Computed values

LDA predicts that magnesium metasilicate (space group R32) has an enthalpy of formation of -3.09 eV/atom. Experimentally, MgSiO3 (phase not stated) has a formation enthalpy of -370.2 kcal/mol (298 K).
r2SCAN+D3(BJ) predicts that InBNAs (space group R3m) (remark: doubtful: it includes the strain energy of another functional's geometry) has an enthalpy of formation of -0.22 eV/atom.
r2SCAN gives SnMg4S5 (space group Immm) an enthalpy of formation of -1.37 eV/atom.
HSE06 predicts that ordered CGe0.6Si0.4 (space group R3m) has an enthalpy of formation of 0.58 eV/atom.
PBEsol predicts that Al2NP (space group P-4m2) has an enthalpy of formation of -0.81 eV/atom.
HSE06 gives EuCuSF (space group P4/nmm) an enthalpy of formation of -2.22 eV/atom.
r2SCAN predicts that Mg4AlSn (space group P4/mmm) has an enthalpy of formation of -0.05 eV/atom.
PBEsol predicts that SnMn2 (space group I4/mmm) has an enthalpy of formation of 0.23 eV/atom.
HSE06 gives AlGa3As3Sb (space group R3m) an enthalpy of formation of -0.42 eV/atom.
PET-OMat-S (machine-learned potential) predicts that AlSc2In3N6 (space group P3m1) has an enthalpy of formation of -0.66 eV/atom.
PBEsol gives ScMgNO (space group Pmma) an enthalpy of formation of -2.28 eV/atom.
PBEsol predicts that M-type LuTaO4 (space group C2/c) has an enthalpy of formation of -3.31 eV/atom.